First-principles data

Formula & Symmetry & Theory & Remark & Energy of mixing from LaLu2Ga2 and LaZr2Ga2 in the I4/mmm structure [meV/atom] \\
\hline
Ga4La2LuZr3 & No. 21 & OFR2 & doubtful: it includes the strain energy of another functional's geometry & 19.08 \\